Calculated properties

compound & space group & functional & net spin moment [μ_B/atom] \\
\hline
NbP & Fm-3m, No. 225 & r²SCAN+rVV10 & 0.00 \\
Nb$_4$C$_3$S & R-3m, No. 166 & r²SCAN & 0.00 \\
Mg$_3$OsH$_8$ & P-3m1, No. 164 & r²SCAN & 0.00 \\
ScZr$_2$Sn & P4/mmm, No. 123 & PBE & 0.00 \\
V$_4$AlC$_3$ MAX phase & - & r²SCAN & 0.00 \\
AgAuBe$_2$ & P2$_1$, No. 4 & r²SCAN & 0.00 \\
LaAcBr$_6$ & P-6, No. 174 & r²SCAN+rVV10 & 0.00 \\
RbScO$_2$ & P6$_3$/mmc, No. 194 & HSE06 & 0.00 \\
SrSc$_2$S$_4$ & P2/m, No. 10 & r²SCAN & 0.00 \\
CsInGeTe$_4$ & C2, No. 5 & r²SCAN+rVV10 & 0.00 \\
MgPd$_4$Ga$_3$ & Im-3m, No. 229 & r²SCAN & 0.00 \\
B19 AuCd & Pmma, No. 51 & LDA & 0.00 \\
MgCu$_4$P$_2$ & P4$_2$/mnm, No. 136 & r²SCAN & 0.00 \\
Li2ScIn & Fm-3m & r²SCAN+rVV10 & 0.00 \\
K$_3$NbO$_4$ & P6$_3$mc, No. 186 & r²SCAN & 0.00 \\
TiSi$_3$Se$_4$S$_4$ & P-4, No. 81 & vdW-DF-cx & 0.00 \\
KSn2BrF4 & P4/mmm & r²SCAN & 0.00 \\
CsNaHfF$_6$ & Pnma, No. 62 & r²SCAN+rVV10 & 0.00 \\
YGaTeO6 & P312 & HSE06 & 0.00 \\
Mg$_2$BeP$_2$ & P6$_3$/mmc, No. 194 & r²SCAN & 0.00 \\
Li2Cd2Sn & P4/mbm & PBEsol & 0.00 \\
(C$_3$H$_9$S)$_2$(B$_{12}$H$_{12}$) & R-3, No. 148 & r²SCAN+rVV10 & 0.00 \\
AuSbSe & Pca21 & r²SCAN+D4 & 0.00 \\
Cs$_2$LuF$_5$ & Amm2, No. 38 & r²SCAN & 0.00 \\
CaNbOCl$_5$ & P1, No. 1 & r²SCAN+rVV10 & 0.00 \\
ordered Ga$_{0.375}$Al$_{0.625}$ & Cmmm, No. 65 & r²SCAN & 0.00 \\
KNbTeS & P6$_3$mc, No. 186 & r²SCAN & 0.00 \\
Pt$_2$Al$_2$Ge & P-3m1, No. 164 & r²SCAN & 0.00 \\
BSeBr & Cc, No. 9 & r²SCAN+D4 & 0.00 \\
RbReO$_2$Cl$_4$ & P1, No. 1 & r²SCAN+rVV10 & 0.00 \\
RbLiNiF$_6$ & F-43m, No. 216 & r²SCAN+U & 0.00 \\
monoclinic double perovskite Sr$_2$CrSbO$_6$ & C2/m, No. 12 & r²SCAN+U & 0.00 \\